Within r2SCAN+SOC, cubic perovskite BaOsO3 (P = 12 GPa) is found to have a DOS within ~0.2 eV of E_F of 0.603 states/eV per atom.
Within AM05, CuNiSn4 (R-3m) is found to have a DOS within ~0.2 eV of E_F of 0.357 states/eV per atom.
Within DFT-r2SCAN, Al4N2PSb (Pm) (+1.5% uniaxial strain along [001], other dimensions held) is found to have a DOS within ~0.2 eV of E_F of 0.107 states/eV per atom, a ΔE vs. the undeformed cell of 1.933 meV/atom and a uniaxial normal stress (compression negative) of 2.536 GPa.
W2Mo2Ir3Pt (Cmm2) was studied in DFT-HSE06, where its DOS within ~0.2 eV of E_F equals 0.463 states/eV per atom.
Within DFT-r2SCAN, MgTiZr2C (P4/mmm, tetragonal) is found to have a DOS within ~0.2 eV of E_F of 0.568 states/eV per atom, a polarization-averaged intraband plasma energy of 3.516 eV, a ħω_p,ab of 3.520 eV, a c-axis Drude plasma frequency of 3.509 eV, an orientationally averaged ρλ figure of merit of 16.09 10⁻¹⁶ Ω m² and a ρ_0λ within the basal plane of 16.79 10⁻¹⁶ Ω m².
pentacopper silicide (R32, rhombohedral) was studied in DFT (LDA), where its DOS within ~0.2 eV of E_F equals 0.274 states/eV per atom.
SnSi7 (P3m1, trigonal) (-2.4% uniaxial deformation along [1-100]) was studied in DFT-HSE06, where its DOS within ~0.2 eV of E_F equals 0.039 states/eV per atom.
Within DFT-r2SCAN, Ru2Ir2Co (Immm, orthorhombic) is found to have a DOS within ~0.2 eV of E_F of 0.989 states/eV per atom, a near-E_F spin polarization of -12.04 % and a largest local magnetic moment (spin contribution) of 1.736 μB.